TiV2NbO8 (#47), +1.6% uniaxial deformation along [100] by SevenNet-l3i5 (machine-learned potential) → strain energy 2.132 meV/atom, σ (uniaxial, tension positive) 3.900 GPa
delafossite copper indium oxide, (0001) biaxial strain, ε = -2% by revPBE → strain energy 6.154 meV/atom, mean in-plane stress (negative in compression) -3.465 GPa
MnCoPdNi (#25), -3% equibiaxial strain in (001), other strain components zero by LDA (remark: doubtful) → strain energy 20.39 meV/atom, mean in-plane stress (negative in compression) -10.23 GPa
GeBi2Te4, nanosheet, +4% in-plane biaxial strain by PBE → strain energy 20.77 meV/atom, average in-plane stress σ2D (+ tensile, − compressive) 3.250 N/m
MoSeTe, nanosheet, +1.5% in-plane biaxial strain by PET-OMat-S (machine-learned potential) → strain energy 4.407 meV/atom, average in-plane stress σ2D (+ tensile, − compressive) 1.338 N/m
ordered GaAs0.8Sb0.2 (#160), (10-10) biaxial strain, ε = -3% by PBE → strain energy 18.18 meV/atom, mean in-plane stress (negative in compression) -3.955 GPa
magnesium orthogermanate (Mg2GeO4) (#164), +1.6% uniaxial deformation along [11-20], cell otherwise fixed by PET-MAD-S 1.6+D3(BJ) (machine-learned potential) → strain energy 1.574 meV/atom, σ (uniaxial, tension positive) 2.851 GPa
Ta2O5 (Pmm2), -1.5% uniaxial strain along [100], other dimensions held by MACE-MPA-0 (machine-learned potential) (remark: doubtful) → strain energy 5.626 meV/atom, σ (uniaxial, tension positive) -8.698 GPa
CdHgBr2I2 (#115), (001) biaxial strain, ε = +1.5% by PBE+D3(BJ) → strain energy 0.834 meV/atom, mean in-plane stress (negative in compression) 0.254 GPa
wurtzite indium monoantimonide, (11-20) biaxial strain, ε = -1% by MACE-MPA-0 (machine-learned potential) → strain energy 1.504 meV/atom, mean in-plane stress (negative in compression) -0.663 GPa
ordered In0.5Ga0.5Se, nanosheet, +1.2% in-plane biaxial strain by PBE → strain energy 2.126 meV/atom, average in-plane stress σ2D (+ tensile, − compressive) 0.825 N/m
GaB4N3P2 (#160), (0001) biaxial strain, ε = +3% by PBEsol → strain energy 23.13 meV/atom, mean in-plane stress (negative in compression) 12.80 GPa
YAl3O6 (R3), -3.6% uniaxial strain along [0001] by MACE-MPA-0 (machine-learned potential) → strain energy 10.82 meV/atom, σ (uniaxial, tension positive) -9.753 GPa
Cu2Sb2Se5, nanosheet, +1% in-plane biaxial strain by SevenNet-0 (machine-learned potential) → strain energy 1.112 meV/atom, average in-plane stress σ2D (+ tensile, − compressive) 1.192 N/m
In2GaAlO6 (#187), +2.4% uniaxial deformation along [0001] by PBEsol → strain energy 4.100 meV/atom, σ (uniaxial, tension positive) 5.125 GPa
hexagonal disilver oxide, +4.5% equibiaxial strain in (0001), other strain components zero by PET-MAD-S 1.6 (machine-learned potential) → strain energy 33.03 meV/atom, mean in-plane stress (negative in compression) 7.410 GPa
BiSb5Te6 (P3m1), -0.5% uniaxial strain along [11-20] by PBE+D3(BJ) → strain energy 0.132 meV/atom, σ (uniaxial, tension positive) -0.271 GPa
InGa3N3Sb (#25), -0.8% uniaxial deformation along [100] by GFN1-xTB (tight binding) → strain energy 0.197 meV/atom, σ (uniaxial, tension positive) -0.715 GPa
rock-salt scandium monoantimonide (#225), -1% uniaxial deformation along [001] by SevenNet-0 (machine-learned potential) → strain energy 0.704 meV/atom, σ (uniaxial, tension positive) -0.890 GPa
Ti5CN4 (C2/m), +2.25% shear strain between [001] and [010] by PET-OMat-S (machine-learned potential) → strain energy 2.770 meV/atom, τ_shear 4.037 GPa
InY2AlN4 (#115), +0.5% uniaxial deformation along [100] by PBE → strain energy 0.095 meV/atom, σ (uniaxial, tension positive) 0.483 GPa
yttrium nickel borocarbide (YNi2B2C) (#139), +2% equibiaxial strain in (001), other strain components zero by PET-OMat-S (machine-learned potential) → strain energy 10.25 meV/atom, mean in-plane stress (negative in compression) 7.221 GPa
rock-salt TiN (Fm-3m), -4.5% biaxial strain in the (001) plane by PET-OMAD-S (machine-learned potential) → strain energy 90.56 meV/atom, mean in-plane stress (negative in compression) -39.41 GPa
GST225 (Ge2Sb2Te5) (#8), +3% equibiaxial strain in (001), other strain components zero by rev-vdW-DF2 (remark: doubtful) → strain energy 15.28 meV/atom
MgHf2O5 (Cmcm), -1.6% uniaxial strain along [010] by r2SCAN → strain energy 2.330 meV/atom, σ (uniaxial, tension positive) -3.483 GPa
ordered Ge0.5Si0.5O2 (#173), (0001) biaxial strain, ε = -1% by rigid-ion Morse (force field) (remark: doubtful) → strain energy 2.392 meV/atom, mean in-plane stress (negative in compression) -1.563 GPa
ZrTi2V2N5 (#71), (001) biaxial strain, ε = +0.5% by SevenNet-l3i5 (machine-learned potential) → strain energy 0.674 meV/atom, mean in-plane stress (negative in compression) 2.167 GPa
MnAu (#221), +0.5% uniaxial deformation along [001] by PET-OMat-S (machine-learned potential) → strain energy 0.037 meV/atom, σ (uniaxial, tension positive) 0.107 GPa
ordered Mg0.5Zn0.5O (#115), (001) biaxial strain, ε = -2% by rigid-ion Morse (force field) → strain energy 2.326 meV/atom, mean in-plane stress (negative in compression) -1.652 GPa
FePdSi4 (#166), (0001) biaxial strain, ε = -2.25% by PET-OMAD-S (machine-learned potential) → strain energy 9.035 meV/atom, mean in-plane stress (negative in compression) -5.057 GPa
CaSrTi2O6 (#99), (001) biaxial strain, ε = +1.5% by rigid-ion Morse (force field) (remark: doubtful) → strain energy 4.433 meV/atom, mean in-plane stress (negative in compression) 3.933 GPa
Al2PAs (P-4m2), +2.4% biaxial strain in the (001) plane, other dimensions held by optB86b-vdW → strain energy 12.85 meV/atom, mean in-plane stress (negative in compression) 3.779 GPa